Si, Ge_Si-Fᵢ complex, charge -1, atom: F with 1 Si at 1.88 Å, part of the defect by r2SCAN ΔSCF (remark: such values missed their lab check, which had only other elements; one k-point can split like atoms by about 0.3 eV) -> F 1s core-level shift with respect to the fluorine interstitial in the +1 charge state -4.60 eV, initial-state F 1s binding-energy shift with respect to the F interstitial with charge +1 -3.86 eV, final-state relaxation contribution to the F 1s BE shift (reference: F interstitial at charge +1) -0.74 eV
B20 RuSi, B_Si by HSE06 (remark: this method missed its lab check) -> highest thermodynamically stable charge state 0.00 e, lowest stable charge state -1 e
Pca2₁ HfO₂ with 3.12% Ca on cation sites, compensated by vacancies on 1.56% of O sites, (111) film at -2% biaxial strain, one quasi-random Hf31CaO63 cell, single domain, axis 1 the long one and 3 along the polarization as counted from fluorite by r2SCAN+rVV10 -> clamped-ion e33 0.58 C m⁻², internal-strain contribution to the piezoelectric constant e33 -2.27 C m⁻², elastic stiffness coefficient C33, clamped-ion contribution 467 GPa
gaseous VF3, name: vanadium trifluoride by ωB97M-V without VV10//ωB97X-D3(BJ) (remark: not checked against measurements) -> electronic contribution to the mean static polarizability 4.53 Å3
scission of SiH₂Cl* into SiHCl* and H* on the (011) face of IrSi terminated by Si (axes b < a < c) by r2SCAN+rVV10//rev-vdW-DF2 (remark: the same calculation in rev-vdW-DF2 missed its lab check) -> transition-state energy relative to the adsorbed reactant 0.27 eV
bare NiSi(010), in the setting Pnma, whose b is the shortest axis, surface Si atom (bonded to 4 Ni and Si, and to Si of the adsorbate; 0.2 Å above the adsorbate-free surface's top heavy atom; one of 2 alike) beside reacted SiF2 (split into FSi (on Ni and Si) and F (on Si)), coverage 0.89 per nm² by r2SCAN ΔSCF on r2SCAN+rVV10 geometries (remark: its lab check passed, but had no case like this; the thin slab distorts; the surface is metastable, as it has a lower form; other products may be lower) -> binding energy E_b of the silicon 2p3/2 level with respect to the Fermi energy after calibration to one experimental line 98.94 eV, Si 2p3/2 binding energy shift relative to the substrate peak -0.62 eV, initial-state contribution to the Si 2p3/2 core-level shift relative to the substrate peak -0.53 eV, screening component of the substrate-referenced silicon 2p3/2 binding-energy shift -0.09 eV
gaseous Hf(C13H21)(Me)3 (C13H21 has SMILES CC(C)(C)c1cc[c-](C(C)(C)C)c1), from the crystal with space group P21/c, 4 formula units per primitive cell by rev-vdW-DF2 -> molecular dipole moment 1.89 D, mean Hf-C bond length 2.405 angstrom
O interstitial in an O-enriched TiN(001)/a-SiO₂/TiN(001) stack (+1.7 O/nm²), 2.0 Å from the electrode's outer plane at interface 1, 8.6×10¹³ per cm² by PBEsol (remark: one site in one model; not checked against measurements) -> E^f at E_F of the metal electrode, vs. O₂ molecules -3.72 eV
the Σ51 (117)[1-10] symmetric tilt grain boundary in rock-salt TiN by r2SCAN (remark: not checked against measurements) -> W_sep (to plain, relaxed crystal faces) 1.64 J m-2, ideal work of cleavage of the bulk crystal on the GB planes 4.05 J m-2
an O vacancy in amorphous In-Ga-Zn oxide (In:Ga:Zn = 5:1:3), mean over sites by r2SCAN (remark: a learned potential made the glass; not checked against measurements; the RPA puts such levels lower in energy; leaves out sites that trap nothing, so probably too deep for the whole film; some of its traps are shallow in r2SCAN, and may ionise in a larger cell) -> E_c − ε(+2/0) -0.57 eV, E_C − ε(+2/0) after any downhill hop in each charge state -0.79 eV, depth of the +2/0 charge-transition level below the conduction-band minimum, same site for both charge states -0.41 eV
slab model of the orthorhombic Pca21 Hf₀.₅Zr₀.₅O₂ (111) surface (free-standing, 5 cation layers), polar axis c, Hf and Zr in alternate planes, with 3 H2O taken up on each face and 1 × (H⁺ taken off on the positive face and H⁺ added on the negative face) per 45 Å² cell by r2SCAN+rVV10 (remark: not checked against measurements; sensitive to the arrangement of H; the k-mesh can miss a band edge) -> surface ionization energy at the positive end of the polarization 6.95 eV, ionization energy (IE) at the face with negative polarization charge 5.96 eV, E_ea (positively polarised face) 2.53 eV, electron affinity of the negative polar surface 1.53 eV, computed energy band gap (counting any surface states) 4.42 eV
superlattice of alternating (111) layers of perovskite SrTiO₃ and LaScO₃, 3 and 1 cation planes in turn, stress-free, space group P1, pseudocubic axes a ≤ b ≤ c, single domain at 0 K and fixed strain by r2SCAN+rVV10 with PBEsol's Born charges and ε∞ (remark: this method missed its lab check; the cell is polar, so this may be a frozen ferroelectric's response; its symmetry isn't settled; omits the quantum motion that keeps real SrTiO3 non-polar) -> mean out-of-plane relative permittivity over a field sweep of ±1 MV cm⁻¹ 92.2, polarization induced by 1 MV/cm (normal to the layers, in the stiffer sense) 7.91 μC/cm², energy density stored at 1 MV/cm (normal to the layers, in the stiffer sense) 3.61 J/cm³, polarization induced by 1 MV/cm (normal to the layers, in the softer sense) 8.24 μC/cm², energy density stored at 1 MV/cm (normal to the layers, in the softer sense) 4.20 J/cm³
hydroxylated monoclinic HfO2(001), with 7.6 bridging OH per nm², surface O atom (bonded to H and 2 Hf, and to Hf of the adsorbate; 0.1 Å above the adsorbate-free surface's top heavy atom) beside the adsorbed product of the step O-H* + HfCl4 → O-HfCl3* + HCl, coverage 0.95 per nm² by HSE06 ΔSCF on r2SCAN+rVV10 geometries (remark: its lab check passed, but had no case like this; the product may have lower forms) -> O 1s XPS binding energy referred to the vacuum level of the surface before adsorption and calibrated to a single measured peak 537.51 eV, O 1s binding energy shift relative to the substrate peak 2.20 eV
clean GaAs(001)-(2×4)β2, neutral Al atom on Ga's site, 2.55 nm² cell by rev-vdW-DF2//r2SCAN+rVV10 (remark: r2SCAN+rVV10 missed its lab check) -> segregation energy from the sixth atomic layer to the second atomic layer (a fourfold site) (negative if favourable) 0.06 eV, segregation energy from the sixth atomic layer to the second atomic layer (a threefold site) (negative if favourable) 0.27 eV, E_seg, 6th → 4th layer (negative if favorable) 0.00 eV
Ru(0001)-(2×2) with 0.25 ML of O in hcp sites, C atom (in CO; bonded to O, and to Ru of the surface) of reacted COS (split into CO (on Ru) and S (on Ru)), coverage 0.99 per nm² by RPBE ΔSCF on r2SCAN+rVV10 geometries (remark: not checked against measurements; other products may be lower) -> C 1s core-electron binding energy shift (ΔCEBE) from the C with bonded neighbours O and S in COS vapour, once the pre-adsorption work function is added to the surface value -4.57 eV
gas-phase dissociation SiCl2(NEtMe) → SiCl(NEtMe) + Cl by r2SCAN-D4//ωB97X-D3(BJ) (remark: not checked against measurements) -> bond strength (BDE, 0 K) 2.97 eV
single gas-phase pair of neutral Cr and In atoms, lowest electronic state found by scalar-relativistic r2SCAN -> energy gap between the two lowest electronic configurations found at 1.5 Å 0.24 eV, energy gap between the two lowest electronic configurations found at 1.6 Å 0.06 eV, energy gap between the two lowest electronic configurations found at 1.8 Å 0.45 eV, energy gap between the two lowest electronic configurations found at 2 Å 0.26 eV, energy gap between the two lowest electronic configurations found at 2.2 Å 0.10 eV, energy gap between the two lowest electronic configurations found at 2.4 Å 0.07 eV
a-SiO₂ surface, OH coverage 4.1 nm⁻², reaction O-SiH(NMe2)2* + H2O → O-SiH(NMe2)(OH)* + HNMe2 (co-reactant's ligand exchange; following O-H* + SiH(NMe2)3 → O-SiH(NMe2)2* + HNMe2; the grafted Si is bonded to one O of the surface), 1.45 nm² cell by ωB97M-V//r2SCAN+rVV10 (remark: r2SCAN+rVV10 missed its lab check on barriers; a higher saddle may lie on the way; one patch of a glass that a learned potential made) -> ΔE‡ (from the adsorbed state) 0.48 eV, transition-state energy relative to the separated reactants 0.01 eV, effective energy barrier including the desorption step (largest climb from any state to any later state) 0.48 eV
phosphorus-doped oxide (PSG) with 1 P per 8 Si (Si₃₂P₄O₇₄ cell), one HCl molecule, at one cell's lowest site, centred 3.22 Å from the nearest atom of the undisturbed glass, closest contact H to O 1.96 Å by PBE0-D3(BJ) on r2SCAN+rVV10 geometries (remark: not checked against measurements; the glass is a bond-switching model; for the intact gas, which may also react with the glass) -> solution energy E_sol (gas-phase reference, negative = bound) -0.45 eV
O_i defect in amorphous In-Zn oxide, cation ratio In:Zn = 1:1, at a site where it rests at charge 0 as a peroxide ion, with O bonded to Zn at 2.04 Å, In at 2.19 Å, In at 2.21 Å, and O bonded to Zn at 2.16 Å, In at 2.23 Å by r2SCAN (remark: a learned potential made the glass; not checked against measurements, and a related check on crystals missed; the RPA puts such levels lower in energy; one site in one model; in a larger cell the conduction band may take its electrons) -> E_c − ε(0/-2) 0.47 eV
tetragonal (P42/nmc) Hf0.5Zr0.5O2 with Gd on 6.25% of the cation sites, Sc on 6.25% of the cation sites and compensating vacancies on 3.12% of the O sites, stress-free, one quasi-random Hf14Zr14Gd2Sc2O62 cell by PBEsol (remark: not checked against measurements; the tetragonal cell is distorted, and is tetragonal only on average) -> ⟨ε_∞⟩ 5.27
gaseous Ni(acac)2, name: bis(acetylacetonato)nickel by ωB97X-D3(BJ) (remark: a ground state's spin is unsure) -> r(Ni-O) (center to ligand) 1.872 angstrom, narrowest O–Ni–O angle 86 deg, largest ∠O–Ni–O 180 deg
H-terminated Si(001)-(2×1) except at the reaction site, reaction BH3(g) → BH2* + H* (dissociative adsorption; BH2 goes to the Ge atom and H to the Si atom) at the two atoms of one dimer (bare Si and bare Ge), 2.36 nm² cell by ωB97M-V//r2SCAN+rVV10 with a CCSD(T) cluster correction (remark: r2SCAN+rVV10 missed its lab check on barriers) -> ΔE‡ (from the adsorbed state) 0.02 eV, transition-state energy relative to the separated reactants -1.85 eV
gaseous RuO2(OH), name: hydroxodioxoruthenium by B2GP-PLYP-D3(BJ)//ωB97X-D3(BJ) (remark: not checked against measurements; the double hybrid and the other functionals disagree; spin-contaminated) -> vertical IE 11.50 eV
onefold-coordinated O atom bonded to a single Hf near the interface of amorphous HfO₂ on monolayer WS₂, 2.0 Å into the amorphous HfO2 from interface 1 by HSE06+D3(BJ) (remark: one site in one model; a metastable level; this method missed its lab check) -> ε(+1/0) − E_VBM (monolayer WS₂) 0.47 eV, transition level below conduction band of monolayer WS2 (+1/0) 1.59 eV, (+1/0) charge transition level above the a-HfO₂ VBM 1.75 eV, (+1/0) charge transition level below the CBM of amorphous HfO₂ 3.81 eV, ε(0/-1) − E_VBM (monolayer WS₂) 0.41 eV, transition level below conduction band of monolayer WS2 (0/-1) 1.66 eV
bare NiAl(110) surface, Co atom (bonded to 7 C, and to Al of the surface) of intact adsorbed CoCp(CO)2, coverage 1.08 per nm² by r2SCAN ΔSCF on r2SCAN+rVV10 geometries (remark: not checked against measurements; less sure for a transition metal in a compound) -> core-level Co 2p3/2 binding-energy shift (relative to Co bonded to 7 C in gaseous CoCp(CO)2, after adding the adsorbate-free surface's work function) -2.60 eV, initial-state part of the Co 2p3/2 shift (relative to Co bonded to 7 C in gaseous CoCp(CO)2, after adding the adsorbate-free surface's work function) 0.65 eV, final-state (screening) part of the Co 2p3/2 shift (relative to Co bonded to 7 C in gaseous CoCp(CO)2, after adding the adsorbate-free surface's work function) -3.25 eV
Fe grown pseudomorphically on Ru(0001) by rev-vdW-DF2 (remark: the same calculation in r2SCAN+rVV10 missed its lab check on wetting; a layer relaxed to another structure in this method) -> ΔE per atom for adding monolayer 2 from unstrained bulk metal 0.05 eV, ΔE per atom for adding monolayer 3 from unstrained bulk metal 0.24 eV
decomposition of surface-bound CH₂OH to surface-bound CH₂ and OH on silicon-terminated C54-TiSi₂(111) by rev-vdW-DF2 (remark: not checked against measurements) -> reaction energy with each species adsorbed separately -1.12 eV
OH adsorbed on 4H-SiC(0001), with one OH on each top Si atom, coverage 1.02 per nm², intact by RPBE-D3//r2SCAN+rVV10 (remark: not checked against measurements; a self-trapped state could be lower; the gap nearly closes, so it's sensitive to the cell and method; an idealized termination; at best metastable, as a reacted form is lower in r2SCAN+rVV10) -> E_slab+ads − E_slab − E_ads,free -0.50 eV
single gas-phase pair of neutral V and Tc atoms, lowest electronic state found, relative to the separate atoms by scalar-relativistic PBE0 (remark: not checked against measurements) -> E_int at R = 0.6 Å 933.4 eV, E_int at R = 0.7 Å 522.6 eV, E_int at R = 0.8 Å 289.3 eV, E_int at R = 0.9 Å 163.3 eV, E_int at R = 1 Å 93.18 eV, E_int at R = 1.1 Å 52.41 eV
a-Al₂O₃ with OH coverage of 7.2 nm⁻², surface Al atom (bonded to 4 O, and to O of the adsorbate; 1.7 Å below the adsorbate-free surface's top heavy atom) beside intact adsorbed AlMe2(OiPr), coverage 0.90 per nm² by PBEsol ΔSCF on r2SCAN+rVV10 geometries (remark: its lab check passed, but had no case like this; one small patch, and a learned potential made the glass; the surface is metastable, as it has a lower form; a bond of the surface opens) -> Al 2p3/2 binding energy shift relative to the substrate peak 0.55 eV
AlCl₃/MgO(100) adsorption system with a bare substrate, coverage 0.71 per nm², intact by r2SCAN+rVV10 (remark: not checked against measurements) -> adsorption energy per half Al₂Cl₆ molecule consumed, free Al₂Cl₆ as reference -2.19 eV